Calculated properties

According to HSE06+D3, LiH3O2 (space group C2/m) (+0.75% biaxial strain in the (001) plane) has a maximum distance from O to its first-shell neighbors of 1.003 angstrom and a perpendicular strain ε_⊥ along the (001) normal of -0.763 %.
At the r²SCAN level, Na5NpO6 (space group C2/m) (+2.25% biaxial strain in the (100) plane) shows a maximum distance from O to its first-shell neighbors of 2.050 angstrom and a perpendicular strain ε_⊥ along the (100) normal of -1.101 %.
According to HSE06, Ag2Mo2O7 (space group P-1) has a maximum distance from O to its first-shell neighbors of 2.056 angstrom.
At the HSE06 level, Mg2VO3 (space group Immm) (+2% uniaxial strain along [010]) shows a maximum distance from O to its first-shell neighbors of 2.170 angstrom and a mean transverse strain ε_trans of -0.375 %.
According to r²SCAN, Co2PdSiO4 (space group Fmm2) (+1.5% biaxial strain in the (001) plane) has a maximum distance from O to its first-shell neighbors of 1.642 angstrom and a perpendicular strain ε_⊥ along the (001) normal of -2.235 %.
According to r2SCAN+D3(BJ), CN6O (space group Pnma) (at 3 GPa) has a maximum distance from O to its first-shell neighbors of 1.216 angstrom and a relative volume variation of -12.92 %.
At the r²SCAN level, Sn3GeO8 (space group Pmmm) (-1% biaxial strain in the (010) plane) shows a maximum distance from O to its first-shell neighbors of 2.095 angstrom and a perpendicular strain ε_⊥ along the (010) normal of 0.424 %.
At the HSE06 level, bismuth tungstate (Bi2WO6) (space group Aea2) (-1% biaxial strain in the (100) plane) shows a maximum distance from O to its first-shell neighbors of 2.757 angstrom and a perpendicular strain ε_⊥ along the (100) normal of 0.420 %.
At the HSE06 level, La4PtO8 (space group Cmmm) (at 1.5 GPa) shows a maximum distance from O to its first-shell neighbors of 2.186 angstrom and a relative volume variation of -1.165 %.
According to r²SCAN, NaC9H7O7 (space group P-1) (-1.5% uniaxial strain along [001], other dimensions held) (remark: doubtful: two programs disagree under PBEsol) has a maximum distance from O to its first-shell neighbors of 1.457 angstrom.
According to r2SCAN+rVV10, molybdenum oxydibromide (MoOBr2) (space group C2/m) (at 2 GPa) has a maximum distance from O to its first-shell neighbors of 1.878 angstrom and a relative volume variation of -5.078 %.
At the HSE06+D3 level, C14H14N4O6 (space group P-1) (-2.4% uniaxial strain along [010]) shows a maximum distance from O to its first-shell neighbors of 1.266 angstrom and a mean transverse strain ε_trans of 1.146 %.
At the r²SCAN level, Ba2CuO3 (space group Immm) (+1.2% biaxial strain in the (001) plane) shows a maximum distance from O to its first-shell neighbors of 2.083 angstrom and a perpendicular strain ε_⊥ along the (001) normal of -0.875 %.
According to HSE06, KAgO2 (space group Pmmm) (-2% biaxial strain in the (001) plane) has a maximum distance from O to its first-shell neighbors of 1.984 angstrom and a perpendicular strain ε_⊥ along the (001) normal of 1.015 %.
At the HSE06+D3 level, C16H24Cl2N2O4 (space group P-1) (-1% biaxial strain in the (001) plane) shows a maximum distance from O to its first-shell neighbors of 1.257 angstrom and a perpendicular strain ε_⊥ along the (001) normal of 1.171 %.
According to r2SCAN+rVV10, PtSi2O4 (space group P2_1/c) (-2% uniaxial strain along [100]) has a maximum distance from O to its first-shell neighbors of 2.196 angstrom and a mean transverse strain ε_trans of 0.637 %.